Simulation summary

RhNa5O4 in C2/m, No. 12 / r2SCAN meta-GGA / DOS effective mass m_d* of the conduction band 15 m_e / effective conduction band density of states (300 K) 1.5e+21 cm⁻³ / energy separation to the next conduction band of the same spin 0.11 eV / valence-band hole effective mass 14 m_e / effective hole mass for density of states calculations 11 m_e / valence band effective density of states N_v at room temperature 8.9e+20 cm⁻³
Li3Fe2P3O12 in R-3, No. 148 / r2SCAN+U / DOS effective mass m_d* of the conduction band 19 m_e / effective conduction band density of states (300 K) 2.1e+21 cm⁻³ / energy separation to the next conduction band of the same spin 0.01 eV / energy distance to the bottom of the conduction band of opposite spin 0.38 eV / valence-band hole effective mass 7.6 m_e / effective hole mass for density of states calculations 8.3 m_e
CuBF5 in P4/n, No. 85 / r2SCAN meta-GGA / DOS effective mass m_d* of the conduction band 9.9 m_e / effective conduction band density of states (300 K) 7.8e+20 cm⁻³ / energy separation to the next conduction band of the same spin 0.00 eV / valence-band hole effective mass 7.2 m_e / effective hole mass for density of states calculations 13 m_e / valence band effective density of states N_v at room temperature 1.2e+21 cm⁻³
type-I clathrate Si / r2SCAN meta-GGA / DOS effective mass m_d* of the conduction band 2.6 m_e / effective conduction band density of states (300 K) 1e+20 cm⁻³ / energy of the next conduction band above the lowest one 0.00 eV / valence-band hole effective mass 0.79 m_e / effective hole mass for density of states calculations 2.1 m_e / valence band effective density of states N_v at room temperature 7.7e+19 cm⁻³; vs lab value: Si (Fd-3m): hole mass = 0.5 m_e (density-of-states)
CsMo2O11P2 in P2_1/c, No. 14 / r2SCAN+U / DOS effective mass m_d* of the conduction band 13 m_e / effective conduction band density of states (300 K) 1.1e+21 cm⁻³ / energy separation to the next conduction band of the same spin 0.00 eV / valence-band hole effective mass 16 m_e / effective hole mass for density of states calculations 10 m_e / valence band effective density of states N_v at room temperature 8.4e+20 cm⁻³
NpBi2Na3Te6 in C2/m, No. 12 / r2SCAN+rVV10 / DOS effective mass m_d* of the conduction band 2.0 m_e / effective conduction band density of states (300 K) 7e+19 cm⁻³ / energy separation to the next conduction band of the same spin 0.03 eV / valence-band hole effective mass 10 m_e / effective hole mass for density of states calculations 5.7 m_e / valence band effective density of states N_v at room temperature 3.4e+20 cm⁻³
MnNaRb2O4 in P2_1/m, No. 11 / r2SCAN+U / DOS effective mass m_d* of the conduction band 8.3 m_e / effective conduction band density of states (300 K) 6e+20 cm⁻³ / energy separation to the next conduction band of the same spin 0.00 eV / energy distance to the bottom of the conduction band of opposite spin 0.77 eV / valence-band hole effective mass 9.5 m_e / effective hole mass for density of states calculations 6.7 m_e
MgSnP2O7 in P-1 / r2SCAN meta-GGA / DOS effective mass m_d* of the conduction band 4.0 m_e / effective conduction band density of states (300 K) 2e+20 cm⁻³ / energy of the next conduction band above the lowest one 0.51 eV / valence-band hole effective mass 6.2 m_e / effective hole mass for density of states calculations 7.4 m_e / valence band effective density of states N_v at room temperature 5.1e+20 cm⁻³
InCuCsP6O18 in P-1, No. 2 / r2SCAN meta-GGA / DOS effective mass m_d* of the conduction band 7.1 m_e / effective conduction band density of states (300 K) 4.7e+20 cm⁻³ / energy separation to the next conduction band of the same spin 2.89 eV / energy distance to the bottom of the conduction band of opposite spin 2.46 eV / effective hole mass for density of states calculations 13 m_e / valence band effective density of states N_v at room temperature 1.2e+21 cm⁻³
C15H15NO6S in P-1, No. 2 / r2SCAN+rVV10 / DOS effective mass m_d* of the conduction band 6.2 m_e / effective conduction band density of states (300 K) 3.9e+20 cm⁻³ / energy of the next conduction band above the lowest one 0.13 eV / valence-band hole effective mass 5.5 m_e / effective hole mass for density of states calculations 6.3 m_e / valence band effective density of states N_v at room temperature 3.9e+20 cm⁻³
tavorite LiNiSO4F / r2SCAN+U / DOS effective mass m_d* of the conduction band 22 m_e / effective conduction band density of states (300 K) 2.6e+21 cm⁻³ / energy separation to the next conduction band of the same spin 0.01 eV / valence-band hole effective mass 7.0 m_e / effective hole mass for density of states calculations 8.3 m_e / valence band effective density of states N_v at room temperature 6e+20 cm⁻³
Mo2WSe6 in P-6m2, No. 187 / r2SCAN+rVV10 / DOS effective mass m_d* of the conduction band 2.2 m_e / effective conduction band density of states (300 K) 8e+19 cm⁻³ / energy of the next conduction band above the lowest one 0.01 eV / valence-band hole effective mass 1.3 m_e / effective hole mass for density of states calculations 1.2 m_e / valence band effective density of states N_v at room temperature 3.2e+19 cm⁻³
FeScO3 in P63cm / r2SCAN+U / DOS effective mass m_d* of the conduction band 19 m_e / effective conduction band density of states (300 K) 2.1e+21 cm⁻³ / energy separation to the next conduction band of the same spin 0.00 eV / valence-band hole effective mass 3.0 m_e / effective hole mass for density of states calculations 8.8 m_e / valence band effective density of states N_v at room temperature 6.6e+20 cm⁻³
C6H6CdN8O4 in C2/c, No. 15 / r2SCAN+rVV10 / DOS effective mass m_d* of the conduction band 20 m_e / effective conduction band density of states (300 K) 2.2e+21 cm⁻³ / energy of the next conduction band above the lowest one 0.00 eV / valence-band hole effective mass 16 m_e / effective hole mass for density of states calculations 17 m_e / valence band effective density of states N_v at room temperature 1.7e+21 cm⁻³
ZrNaCs2Cl6 in Fm-3m, No. 225 / r2SCAN+rVV10 / DOS effective mass m_d* of the conduction band 2.6 m_e / effective conduction band density of states (300 K) 1e+20 cm⁻³ / energy separation to the next conduction band of the same spin 0.00 eV / energy distance to the bottom of the conduction band of opposite spin 0.38 eV / valence-band hole effective mass 8.2 m_e / effective hole mass for density of states calculations 9.0 m_e
PbCs6S4 in P6_3mc, No. 186 / r2SCAN+rVV10 / DOS effective mass m_d* of the conduction band 3.8 m_e / effective conduction band density of states (300 K) 1.9e+20 cm⁻³ / energy of the next conduction band above the lowest one 0.47 eV / valence-band hole effective mass 11 m_e / effective hole mass for density of states calculations 17 m_e / valence band effective density of states N_v at room temperature 1.7e+21 cm⁻³